| formula | symmetry | functional | spread in the absorption edge across light polarizations [eV] | ε<sub>∞</sub> (IPA) | theoretical maximum solar cell efficiency for a film 500 nm thick [%] | absorption coefficient at 589 nm [per μm] |
|---|---|---|---|---|---|---|
| CuCdAlTe3 | Cm | r2SCAN with independent particles and HSE06's gap | 0.30 | 7.82 | 25.9 | 3.60 |